dissociation of MoO₂(NH)Br₂* into MoO₂Br₂* and NH* on Mo/N-terminated β-Mo₂N(001) | harmonic transition-state theory on r2SCAN+rVV10//rev-vdW-DF2 (remark: the same calculation in rev-vdW-DF2 missed its lab check on barriers) | log₁₀ of the forward rate constant k_f (s⁻¹) at 200 °C: -0.9 | log₁₀ of the forward rate constant k_f (s⁻¹) at 300 °C: 1.6 | log₁₀ of the forward rate constant k_f (s⁻¹) at 400 °C: 3.4 | log10 of the reverse rate constant in s⁻¹ at 300 °C, per site at unit coverages: -9.8
Pb(HO₂)(H₂O₂)(OH)(aq) + HO₂⁻ = Pb(HO₂)₃⁻ + H₂O, ligand, in any protonation state: peroxide | DLPNO-CCSD(T)/CBS//B3LYP-D4 plus ωB97M-V/SMD solvation with no outer waters (remark: the same calculation in ωB97M-V/SMD missed its lab check; the method's mean absolute error on like measurements is 9.5 log units) | log₁₀ K_bind (25 °C): 12.0
amorphous In2O3, O atom (bonded to 3 In; 3.96 Å from the defect) at an O vacancy holding two H (charge 0; as two H on metals; the missing O was bonded to 4 In; nearest metals In at 2.1 Å, In at 2.4 Å, In at 2.7 Å, In at 2.8 Å and In at 3.5 Å) | r²SCAN (remark: not checked against measurements; a learned potential made the glass; includes a lasting rearrangement of the glass; with the core hole its sign may differ) | initial-state ΔBE(O 1s) vs. the O mean in the defect-free film: -0.12 eV | defect-induced initial-state shift in the O 1s binding energy of the same atom: 0.04 eV
4-layer stack of H-MoTe2 in AbA BcB CbC BaB stacking, stacking listed bottom to top, anions in uppercase | HSE06 on r2SCAN+rVV10 geometries (remark: not checked against measurements) | computed electronic band gap: 1.33 eV
AlH2(acac) adsorbed on Al-terminated RuAl(100), acac: acetylacetonate | r2SCAN+rVV10//rev-vdW-DF2 (remark: the same calculation in rev-vdW-DF2 missed its lab check) | E_ad (negative = bound): -3.06 eV | formation energy relative to Al(s), CH₄(g), H₂O(g) and H₂(g): 1.87 eV
reaction CH₃CO* → CH₃* + CO* on Ni-terminated δ-Ni₂Si(100) (axes b < a < c) | RPBE//rev-vdW-DF2 (remark: not checked against measurements) | ΔE_rxn (species adsorbed separately): -0.51 eV
melt-quenched amorphous InGaZnO₄ (quench rate 270 K/ps), O atom (bonded to 1 In and 2 Ga; 2.85 Å from the defect) at interstitial H (charge -1; as a hydroxyl; nearest metals Ga at 2.5 Å, Ga at 2.6 Å, Zn at 2.6 Å, Ga at 2.8 Å and Zn at 2.9 Å) | LAK on r2SCAN geometries (remark: such values missed their lab check; a learned potential made the glass; it may ionize in a larger cell; metals trap two of the electrons, and in HSE06 such forms are almost never as stable as charge +1) | C_Q(¹⁷O): 4.32 MHz
a-InZnO (In:Zn = 1:1), O atom (neighbours Zn at 1.92 Å (which has 4 O), Zn at 1.96 Å (4 O), Zn at 2.04 Å (5 O), In at 2.21 Å (5 O)), defect-free, melt-quenched sample 4, broadened by 1 eV, energy scale aligned to the experimental peak of ZnO | r2SCAN with a full core hole (remark: not checked against measurements; a learned potential made the glass) | maximum cross-section σ_max of the 1st of 3 O K-edge absorption peaks: 0.99 Mb | O K-edge absorption cross section at the 2nd of 3 peaks: 0.86 Mb | oxygen K-edge X-ray absorption cross section at peak 3 of 3: 0.61 Mb
bare TiN(100) surface, tricarbonyl(trimethylenemethane)ruthenium adsorbed on a full inhibitor layer of bis(dimethylamino)dimethylsilane (bound by SiMe2(NMe2)2 → SiC4H12N* + C2H6N*; 1.1 per nm²), 1.78 nm² of surface per supercell | optB88-vdW//r2SCAN+rVV10 (remark: not checked against measurements; its electronic state is in doubt) | adsorption energy for molecular (undissociated) adsorption, negative if favorable: -0.85 eV
Cu (Fm3̄m), Sn impurity on the (111) surface, 12.4 Å terraces separated by type-A steps on unreconstructed (557), one Sn for every 7.6 Å of step, taking Sn embedded at a topmost-layer Cu site in the terrace center as the reference | PBEsol (remark: not checked against measurements; sensitive to the k-mesh) | substitutional site energy at a step-edge Cu position: -0.19 eV | relative energy of the solute on a first-layer Cu lattice site at the base of the step: 0.34 eV | site energy as a step-attached adatom (extra Cu atom referenced to the bulk): 0.05 eV | energy of the terrace adatom site, with the extra Cu atom at its bulk chemical potential: 0.81 eV
NiSi (Pnma), 0.2 atomic percent excess nickel | r2SCAN + dilute-defect thermodynamics (remark: this method missed its lab check on diffusion in compounds; a lower path may exist) | effective activation energy of Ni vacancy diffusion along the c axis at 300 °C (formation + migration): 4.76 eV | Q_eff ∥ c (300 °C, Ni antisite-vacancy pair, formation + migration): 2.22 eV | Q_eff ∥ c (300 °C, Si antisite-vacancy pair, formation + migration): 8.50 eV | effective activation energy for divacancy-mediated diffusion along the c axis at 300 °C (formation + migration): 3.51 eV
m-HfO₂, nearest-neighbor C_O–Hᵢ pair, charge 0, spin 1/2, on the O site with 3 Hf at a mean 2.08 Å, about C1 symmetry, nucleus: Hf with 6 O at 2.03 to 2.27 Å and 1 C at 2.30 Å, 2.3 Å from the atom with the most spin | PBEsol on HSE06 geometries (remark: this charge is never the stable one) | spin density integrated over the atom's Voronoi cell: 0.042 electrons
(110) surface of niobium carrying 7.3 F per nm² on the terrace, etch step *NbF3 + *F → NbF4(g) (the Nb is an adatom, and takes F from the terrace), periodic surface cell, 1.23 nm² in area | rev-vdW-DF2//r2SCAN+rVV10 (remark: not checked against measurements; the saddle may be that of another motion) | activation energy barrier: 0.29 eV | E_TS − E_products(ads): 0.35 eV
NbAl₃ (I4/mmm), site-exchange disorder, D0₂₂ structure, long-range order parameter S = 0.75, with 1 for perfect order and 0 for a random alloy | r2SCAN on PBEsol geometries | approximate relative contribution of aluminum to the PDOS at E_F: 18 % | approximate relative contribution of niobium to the PDOS at E_F: 82 %
third transition state in the aqueous cleavage of the Si-N bond of Si(OSiH3)3-NHSiH3 (a cluster model of silicon oxynitride) by HF, 3 further explicit waters, etchant at 1 mol/L, associative path; at this point: Si-N breaks | ωB97M-V/SMD//B3LYP-D4 | Wiberg index of the scissile Si–N bond to the leaving group: 0.19 | IAO-derived charge of the silicon center: 1.94 e | IAO charge on the leaving N: -0.99 e
α-cristobalite SiO2(101) with 4.9 single silanols per nm², etch step (*O)3Si(CF3) + HCl(g) → (*O)2SiCl(CF3) + *OH (HCl breaking the Si-O back bond), 1.63 nm² cell | r2SCAN+rVV10 | change in outward dipole moment per cell from the initial surface to the adsorbed products: 0.05 e Å